Calculated properties

Formula; Symmetry; System; Functional; Remark; Result
NbCoAl₁₀; R-3; -; PBEsol; -; density of states within about 0.4 eV of the Fermi level 0.353 states/eV per atom
NbWAl₁₀; P312; +1.5% biaxial strain parallel to (0001); WC; doubtful; density of states within about 0.4 eV of the Fermi level 0.318 states/eV per atom
Co₇PtPd₆; P4/mmm; pressure: 8 GPa; PBEsol; -; "density of states within about 0.4 eV of the Fermi level 1.185 states/eV per atom; spin polarisation near the Fermi level -68.95 %; largest spin moment on one atom 1.835 μB"
Si₈C₃Ge₅; Cm; (001) plane strained biaxially by +2.4%, remaining dimensions unchanged; GFN1-xTB (tight binding); -; "density of states within about 0.4 eV of the Fermi level 0.151 states/eV per atom; energy relative to the unstrained cell 15.40 meV/atom; mean in-plane stress, positive in tension 5.008 GPa"